| Formula | Symmetry | Case | Theory | Remark | Result |
|---|---|---|---|---|---|
| cubic scandium(III) oxide | - | H–Al complex (H<sub>i</sub>–Al<sub>Sc</sub>), charge +1, C1 symmetry, local vibrational mode: the 3rd highest of 3, a bend or wag of H across its bond to O | r2SCAN meta-GGA | - | isotope shift of the harmonic wavenumber (¹⁸O in place of ¹⁶O at an O 0.99 Å from the defect's H) -1.4 cm-1 |
| gallium(III) nitride | - | Mn–Mg complex (Mn<sub>Ga</sub>–Mg<sub>Ga</sub>), charge -1, Cs symmetry, local vibrational mode: the 4th highest of 4, in a phonon gap | r2SCAN meta-GGA | its lab check passed, but had no case like this | isotope shift of the harmonic wavenumber (²⁶Mg in place of ²⁴Mg at the defect's Mg) -4.3 cm-1 |
| aluminium arsenide | - | O–O complex (O<sub>As</sub>–O<sub>As</sub>), charge +2, C2v symmetry, local vibrational mode: the 7th highest of 10 found about its light atoms, in a phonon gap | r2SCAN meta-GGA | its lab check passed, but had no case like this; further local modes may be missing | isotope shift of the harmonic wavenumber (¹⁸O in place of ¹⁶O at both of the defect's O) -7.2 cm-1 |
| gallium(III) arsenide | - | N–Ga complex (N<sub>As</sub>–Ga<sub>As</sub>), charge -1, Cs symmetry, local vibrational mode: the 2nd highest of 3 | r2SCAN meta-GGA | a nearby empty level may soften the modes too much; the cell may be too small | isotope shift of the harmonic wavenumber (¹⁵N in place of ¹⁴N at the defect's N) -14.3 cm-1 |
| 2H-molybdenum(IV) sulfide | - | O–F complex (O<sub>S</sub>–F<sub>S</sub>), 2H polytype, at the measured lattice, charge +1, C3v symmetry, local vibrational mode: the 3rd highest of 3, mostly of atoms other than the defect's O and F, in a phonon gap | r2SCAN meta-GGA | its lab check passed, but had no case like this | isotope shift of the harmonic wavenumber (¹⁸O in place of ¹⁶O at the defect's O) -0.4 cm-1 |
| cadmium(II) telluride | - | H–vacancy complex (H<sub>i</sub>–V<sub>Cd</sub>), charge +1, Cs symmetry, local vibrational mode: the highest of 3 found about its light atoms, mainly a stretch of Te-H | r2SCAN meta-GGA | - | isotope shift of the harmonic wavenumber (D in place of the defect's H) -602.2 cm-1; harmonic H/D wavenumber ratio (D in place of the defect's H) 1.408 |
| ordered Hf<sub>0.5</sub>Zr<sub>0.5</sub>O<sub>2</sub> | Pc, monoclinic | H–Ti complex (H<sub>i</sub>–Ti<sub>Hf</sub>), polar orthorhombic phase, Hf and Zr in alternate (001) planes, charge -3, C1 symmetry, local vibrational mode: the 2nd highest of 3 | r2SCAN meta-GGA | - | isotope shift of the harmonic wavenumber (D in place of the defect's H) -387.6 cm-1; harmonic H/D wavenumber ratio (D in place of the defect's H) 1.394 |
| monoclinic ZrO2 | P21/c | Si on Zr's site next to a vacancy of O, charge +2, at a 4-fold site of O and a 3-fold site of O, C1 symmetry, local vibrational mode: the 2nd highest of 2 | r2SCAN meta-GGA | its lab check passed, but had no case like this; may lie within the host's longitudinal optical band | isotope shift of the harmonic wavenumber (³⁰Si in place of ²⁸Si at the defect's Si) -8.5 cm-1; isotope shift of the harmonic wavenumber (¹⁸O in place of ¹⁶O at an O 1.67 Å from the defect's Si) -14.7 cm-1 |
| wurtzite AlN | P63mc | C on N's site next to interstitial H, charge +4, C1 symmetry, local vibrational mode: the 4th highest of 4, mainly a stretch of N-C | r2SCAN meta-GGA | the structure may be metastable in r2SCAN; may lie within the host's longitudinal optical band | isotope shift of the harmonic wavenumber (¹³C in place of ¹²C at the defect's C) -17.0 cm-1; isotope shift of the harmonic wavenumber (¹⁵N in place of ¹⁴N at an N 1.50 Å from the defect's C) -10.3 cm-1 |
| zinc-blende GaP | F-43m | vacancy of P next to interstitial H, charge 0, C2v symmetry, local vibrational mode: the 2nd highest of 3, a bend or wag of H across its bonds to Ga and Ga | r2SCAN meta-GGA | the cell may be too small; may depend on the cell's size and k-points | isotope shift of the harmonic wavenumber (D in place of the defect's H) -222.3 cm-1; harmonic H/D wavenumber ratio (D in place of the defect's H) 1.406 |
| germanium | - | O–F complex (O<sub>i</sub>–F<sub>i</sub>), at the measured lattice, charge +1, Cs symmetry, local vibrational mode: the 3rd highest of 4, mainly a stretch of Ge-F | r2SCAN meta-GGA | - | isotope shift of the harmonic wavenumber (¹⁸O in place of ¹⁶O at the defect's O) -2.5 cm-1 |
| hexagonal germanium oxide | - | P–Al complex (P<sub>Ge</sub>–Al<sub>Ge</sub>), charge 0, C1 symmetry, local vibrational mode: the 4th highest of 12, mainly a stretch of O-P | r2SCAN meta-GGA | its lab check passed, but had no case like this; may lie within the host's longitudinal optical band | isotope shift of the harmonic wavenumber (¹⁸O in place of ¹⁶O at an O 1.56 Å from the defect's P) -35.7 cm-1 |